DFT results

With r2SCAN meta-GGA, we obtain for Ta2Si3C5 (R3m, no. 160) a density of electronic states g(E) within roughly 0.2 eV on either side of the Fermi level of 0.422 states/eV per atom.